DFT results

Crystal	System	Method	Remark	Shortest bond length Ir-Ir [Å]	Longest bond length Ir-Ir [Å]	Bond length Ir-Cl (to the adsorbate) [Å]
adsorbate-free Ir(111)	surface Ir atom (bonded to 9 Ir, and to Cl of the adsorbate; level with the adsorbate-free surface's top heavy atom; one of 6 alike) beside reacted Cl2 (split into 2 × Cl (on Ir)), adsorption density 0.98 nm⁻²	r²SCAN+rVV10	other products may be lower	2.63	2.79	2.48